When an In atom (bonded to 5 O at 2.04 to 2.23 Å) in amorphous InGaZnO4 of low density (4.75 g/cm³) (defect-free, quenched sample 6) is calculated with LAK on r2SCAN geometries (remark: such values missed their lab check, which had only other elements; a learned potential made the glass), the nuclear quadrupole interaction constant C_Q(¹¹⁵In) is -144 MHz.